Simulation summary

HSE06 run on germanium dangling bond with two Si back-bonds and one Ge back-bond near the SiO2/Si0.5Ge0.5(001) interface, Si0.5Ge0.5 relaxed, 0.9 Å into the Si0.5Ge0.5 from interface 1, total charge 0, reaction: Ge• + H2 → Ge-H + H (remark: one path at one site in one model; the released atom ends up bonded, not free; this method missed its lab check) finished: initial-state energy on the reaction path, measured from the bare neutral dangling bond and isolated H2 = 0.05 eV, ΔE_TS vs. DB⁰ + H2(g) = 1.45 eV, ΔE_FS vs. DB⁰ + H2(g) = 0.22 eV, reaction energy from isolated reactants to isolated products = 1.27 eV
r2SCAN-D4//ωB97X-D3(BJ) run on gaseous P(SH), name: (sulfanyl)phosphorus (remark: not checked against measurements) finished: vertical photodetachment energy of the anion = 1.31 eV
r2SCAN+rVV10 run on polar o-HfO2 with 6.25% of the cations replaced by La and 1.56% of the O sites left vacant as compensation, (111) film, -3% biaxial strain, one Hf30La2O63 SQS (remark: not checked against measurements) finished: average clamped static dielectric constant = 21.6, out-of-plane static dielectric constant at fixed strain = 24.1, direction-averaged optical permittivity = 4.72, static dielectric constant for E ∥ a (long axis), clamped cell = 19.0, strain-clamped static dielectric constant ε_bb = 21.9, static k value along the polar c axis at fixed strain = 24.0
r²SCAN run on non-crystalline In–Ga–Zn oxide with [In]:[Ga]:[Zn] = 2:3:1, O atom (bonded to 1 In and 2 Ga; to 3 Ga without the defect; 3.26 Å from the defect) at interstitial H (charge -1; as a hydroxyl; nearest metals Zn at 2.5 Å, Ga at 2.5 Å, Ga at 2.6 Å, Ga at 2.8 Å and Ga at 3.2 Å) (remark: such values missed their lab check; a learned potential made the glass; metals trap two of the electrons, and in HSE06 such forms are almost never as stable as charge +1) finished: ¹⁷O C_Q = 4.99 MHz, η_Q = 0.31
rev-vdW-DF2 run on pristine (100) face of TiN, ordered monolayer of the alkyne C10H18 (R-C≡CH → RCC* + ½ H2, R = octyl), coverage 3.2 molecules nm⁻², 2 per surface cell (remark: this kind of calculation missed its lab check) finished: film thickness from the topmost atom of the uncoated substrate to the topmost atom of the monolayer, ignoring hydrogen = 8.8 Å
PBEsol on rescaled r2SCAN geometries run on HfN in Fm-3m, H bound to the N vacancy, H in 6-fold Hf coordination (remark: not checked against measurements) finished: vacancy trapping energy of interstitial hydrogen neglecting zero-point energy (positive when trapping is favorable) = 1.77 eV, H–vacancy binding energy (relative to interstitial H, positive for attraction, with r2SCAN ZPE correction) = 1.91 eV
ωB97M-V/SMD//B3LYP-D4 run on aqueous cleavage of the Ge-Ge bond of GeH2(GeH3)-GeH3 (a cluster model of germanium) by acid hydrolysis with H3O⁺, 3 further explicit waters, etchant at 1 mol/L, an alternative to the lowest path found, dissociative path (remark: this method missed its lab check; rough, as a constrained structure stands in for a saddle; ωB97M-V's barriers for Ge and SiGe are far above those from measured etch rates) finished: ΔG‡ at 25 °C (maximum rise in G from the reactants or any prior minimum) = 197.1 kJ mol⁻¹
r2SCAN ΔSCF run on amorphous InGaZnO4 of low density (5.53 g/cm³), O atom (of those within 4 Å) whose 1s level changes most at an O vacancy holding two H (charge 0) (remark: not checked against measurements; a learned potential made the glass; some sites aren't minima in HSE06; some sites include a lasting rearrangement of the glass) finished: O 1s ⟨ΔE_b⟩ over 8 sites (zero at the mean O binding energy of the film without defects) = -0.34 eV, XPS binding-energy shift of O 1s from the oxygen average in the defect-free film (lowest value among 8 sites) = -0.90 eV, O 1s core-level binding energy shift relative to the O average in the defect-free film (maximum over 8 sites) = 0.12 eV, 1σ of the O 1s CLS (N = 8 sites) = 0.30 eV
rev-vdW-DF2 run on Ta(CH3OH)(CH3O)3N adsorbed on the N-terminated (10-11) surface of ε-TaN (remark: this method missed its lab check) finished: formation energy E_f with respect to solid tantalum and gaseous CH4, H2O, NH3 and H2 = -2.97 eV
RPBE run on Rh adatom on I-covered Rh(111) (θ = 0.25 ML) (remark: the same calculation in r2SCAN+rVV10 missed its lab check on metal adatoms; the added element's arrangement is assumed) finished: E_ad, free-atom reference (negative for exothermic adsorption) = -3.887 eV
rev-vdW-DF2 run on the reaction H2O* → OH* + H* on Mo(110) precovered with 2.3 (Cp) per nm², 1.75 nm² cell (remark: this method missed its lab check on clean surfaces' barriers; any barrier to entering the layer is left out) finished: transition-state energy relative to the gas-phase reactant = -0.24 eV
r2SCAN ΔSCF run on non-crystalline In–Ga–Zn oxide with [In]:[Ga]:[Zn] = 2:1:1, In atom (neighbours O at 2.05, 2.10, 2.10, 2.14 and 2.26 Å; nearest metal In at 3.07 Å; 2.22 Å from the defect) at an O vacancy (charge +2; the missing O was bonded to 3 In and 1 Zn; nearest metals In at 2.2 Å, In at 2.2 Å, In at 2.4 Å, Zn at 2.9 Å and In at 3.6 Å) (remark: not checked against measurements; a learned potential made the glass; includes a lasting rearrangement of the glass; without the cell's charged background, about 0.2 eV higher per unit of positive charge) finished: In 3d core-level shift (CLS) from the mean In binding energy in the pristine film = 0.45 eV
DD-RSH-CAM run on ordered Hf0.5Zr0.5O2 in Cmmm, Gd substituting for Zr (Gd_Zr) (remark: a lower state may be missing; this method missed its lab check on levels) finished: zero-phonon line (ZPL) for electron capture at q = 0 = 5.15 eV, lattice relaxation energy for electron capture by the 0 charge state = 1.54 eV, mean energy of the phonons coupled to electron capture by a center of charge 0 = 47 meV, lower limit on the Huang–Rhys factor for electron capture by a center of charge 0 = 32.6, classical ΔE_b for nonradiative electron capture at charge 0 = 2.11 eV, PL peak position for radiative electron capture by the 0 charge state = 3.60 eV
PBEsol on r2SCAN+rVV10 geometries run on perovskite cell of 8 SrTiO3 units with 1 of its titanium atoms replaced by hafnium, stress-free, space group R3, pseudocubic axes a ≤ b ≤ c (remark: not checked against measurements) finished: mean Sr Born charge Z* parallel to a = 2.54 e, mean Sr BEC along b = 2.54 e, average Born effective charge of Sr along the c axis = 2.54 e, mean Ti Born charge Z* parallel to a = 6.69 e, mean Ti BEC along b = 6.69 e, average Born effective charge of Ti along the c axis = 6.69 e
a collision-limit estimate on ωB97M(2)//PBE0-D3(BJ) run on gas-phase reaction Si3H8 → SiH2(SiH3) + SiH3 (remark: not checked against measurements) finished: log10(k∞,max/s⁻¹) at 200 °C = -16.1, log10(k∞,max/s⁻¹) at 300 °C = -10.0, log10(k∞,max/s⁻¹) at 400 °C = -5.8
RPBE on rescaled rev-vdW-DF2 geometries run on Si in place of one Al atom 4.3 Å below the Al/Rh-terminated RhAl(110) surface (remark: the same calculation in rev-vdW-DF2 missed its lab check on pure metals) finished: Si_Al defect formation energy with chemical potentials from solid Si and solid Al = 0.74 eV
LAK ΔSCF on r2SCAN geometries run on m-HfO2(001) between two Ti3AlC(001) contacts, Ti atom (bonded to 1 O at 2.32 Å, 3 Al at 2.73 to 3.07 Å and 4 Ti at 2.89 to 3.00 Å; 2.3 Å from the defect's centre; 0.3 Å outside the electrode's outer plane) at a C vacancy (2.0 Å into the electrode from the electrode's outer plane) in a stack (remark: atoms' shifts narrowly missed their lab check; one small model of the interface; the stack's own moments are left out) finished: Ti 2p core-level shift relative to the same atom in the defect-free structure = -0.10 eV
r²SCAN run on Li/Hf co-substituted wurtzite GaN with cation-site fractions of 8.33% Li and 16.7% Hf, fully relaxed, single Ga36Hf8Li4N48 SQS (remark: not checked against measurements) finished: longitudinal acoustic velocity along c (open circuit) = 6.44 km/s
r²SCAN run on interstitial H near the interface of amorphous Al2O3 on amorphous InGa3Zn2O8, 0.1 Å into the amorphous InGa3Zn2O8 from interface 2, bonded to 1 O at charge +1, bonded to 1 Ga + 1 In at charge -1 (remark: one site in one model; one charge is only metastable; includes a wider rearrangement of the stack; the same calculation in HSE06 missed its lab check) finished: (+1/-1) charge transition level above the VBM of amorphous InGa3Zn2O8 = 2.83 eV
r2SCAN ΔSCF on r2SCAN+rVV10 geometries run on hydroxylated monoclinic ZrO2(-111), with 4.5 bridging OH per nm², S atom (in CH3O3S; bonded to 3 O and C) of the adsorbed product of the step OH* + MeSO3H → O3SMe* + H2O, coverage 0.75 per nm² (remark: not checked against measurements; the product may have lower forms) finished: S 2p3/2 XPS chemical shift vs. gas-phase CH3SO3H (S bonded to 3 O and C) = -1.29 eV, initial-state part of the S 2p3/2 shift (relative to S bonded to 3 O and C in gaseous MeSO3H) = 0.25 eV, final-state (screening) part of the S 2p3/2 shift (relative to S bonded to 3 O and C in gaseous MeSO3H) = -1.54 eV
ωB97M-V/SMD//B3LYP-D4 run on Si-O bond-breaking step in the wet etch of Si(CH3)(OH)2-OSiH3 (low-k organosilicate glass cluster model) by aqueous HF with HCl, 3 extra explicit H2O, [preassociated etchant] = 1 M, associative mechanism (remark: this method missed its lab check) finished: G(reactant complex) − G(separated reactants) at 25 °C = 14.3 kJ mol⁻¹, Gibbs free energy of the first transition state (Si-F bond formation and 2 H transfers) relative to the separated reactants at 25 °C = 57.8 kJ mol⁻¹, ΔG of the first intermediate (adduct) vs. separated reactants at 25 °C = 24.6 kJ mol⁻¹, Gibbs free energy of the second transition state (H transfer) relative to the separated reactants at 25 °C = 55.4 kJ mol⁻¹, Gibbs free energy change from the separated reactants to the second intermediate, an adduct, at 25 °C = 43.1 kJ mol⁻¹, Gibbs energy of the third activated complex (breaking of the Si-O bond and transfer of H) minus that of the separated reactants at 25 °C = 51.4 kJ mol⁻¹
r2SCAN+rVV10 run on polar orthorhombic (Pca21) ZrO2 with Mn on 3.12% of the cation sites and compensating vacancies on 1.56% of the O sites, stress-free, one quasi-random Zr31MnO63 cell, uniform polarization reversal with the polar and spacer layers swapping roles finished: cell volume per cation at the saddle point = 34.02 Å3, calculated electronic band gap (at the transition state) = 2.39 eV
HSE06 (partly with r2SCAN force constants) + T-matrix and Boltzmann transport run on 3C-SiC, Ca substituting for Si (Ca_Si), net charge: -1, unpaired electrons: 1, free-carrier scattering omitted (remark: the same calculation in r2SCAN missed its lab check on dopants that give free carriers; the defect's scattering is probably a little low; leaves out scattering by the defect's spin or reorientation; may not be converged in the phonon mesh; from a small supercell, whose images affect the defect strongly) finished: defect concentration for a 10% reduction in lattice thermal conductivity at 300 K = 2.1e+18 cm^-3, defect concentration for a 50% reduction in lattice thermal conductivity at 300 K = 5.4e+19 cm^-3
transition-state theory on optB88-vdW//r2SCAN+rVV10 (no better than guessing on published processes) run on bare Ru(0001) versus amorphous Ta2O5 with 4.7 OH per nm², initial uptake of bis(acetylacetonato)dicarbonylruthenium with no inhibitor, precursor at 10 Pa (remark: r2SCAN+rVV10 missed its lab check on sticking probabilities; first steps on ideal surfaces, not a film's selectivity; one patch of a glass that a learned potential made; the limits are for a further step that takes 1 s or no time; the slab has a lower form; this approach missed its lab check on selectivity; uptake on Ru(0001) may be too high; uptake on Ta2O5 may be too low) finished: minimum log10 ratio of the uptake rate on Ru(0001) to that on Ta2O5 at 250 °C = 0.0, upper end of the range of log10(rate on Ru(0001) / rate on Ta2O5) for uptake at 250 °C = 3.8